Within HISS, an O vacancy near the interface of Al2O3 on Al0.25Ga0.75N(0001) (1.1 Å into the amorphous Al2O3 from interface 2, the N face, (000-1), of Al0.25Ga0.75N against Al2O3) (remark: one site in one model; shallow levels aren't counted; a nearby site is lower; a lower state of another sort isn't counted; the defect moves or rebonds away from this site; a lower structure may be missing) is found to have a stable charge state at the VBM of Al<sub>0.25</sub>Ga<sub>0.75</sub>N of 2 e and a stable charge state at the CBM of Al<sub>0.25</sub>Ga<sub>0.75</sub>N of -1 e.

an N vacancy near the interface of Si<sub>3</sub>N<sub>4</sub> on the polar faces of Al<sub>0.25</sub>Ga<sub>0.75</sub>N (3.7 Å into amorphous Si<sub>3</sub>N<sub>4</sub> from interface 2 (N face, (000-1), of Al<sub>0.25</sub>Ga<sub>0.75</sub>N), site bonded to 3 Si) was studied in TASK (remark: one site in one model; shallow levels aren't counted; includes a wider rearrangement of the stack; the defect moves or rebonds away from this site), where its stable charge state at the VBM of Al<sub>0.25</sub>Ga<sub>0.75</sub>N equals 3 e and its stable charge state at the CBM of Al<sub>0.25</sub>Ga<sub>0.75</sub>N equals -1 e.

a dangling bond on an N atom bonded to two Al and one Ga, near SiO<sub>2</sub>/polar-Al<sub>0.25</sub>Ga<sub>0.75</sub>N interfaces (depth 1.0 Å in the Al<sub>0.25</sub>Ga<sub>0.75</sub>N, N-polar (000-1) face against SiO<sub>2</sub>, interface 2) was studied in r2SCAN meta-GGA (remark: one site in one model; shallow levels aren't counted), where its stable charge state at the VBM of Al<sub>0.25</sub>Ga<sub>0.75</sub>N equals 0.00 e and its stable charge state at the CBM of Al<sub>0.25</sub>Ga<sub>0.75</sub>N equals -1 e.